Computed values

When Cr2ZrS4 in C2/m, no. 12 (ferromagnetic) is calculated with hybrid DFT (HSE06), the magnetic moment is 1.06 μ_B/atom.